DFT results

| formula | system | functional | remark | isotropic ⁶⁷Zn hyperfine coupling a [MHz] | axial ⁶⁷Zn hyperfine coupling b (A∥ = a + 2b) [MHz] |
|---|---|---|---|---|---|
| B4 zinc oxide | Cr-for-Zn substitution (Cr_Zn), charge +1, spin 3/2, about Cs symmetry, nucleus: Zn with 4 O at 1.95 to 2.03 Å, 3.29 Å from the atom with the most spin, mean of 2 alike | DD-PBE0 on HSE06 geometries | the isotropic part lacks core polarization | 2.59 | 0.20 |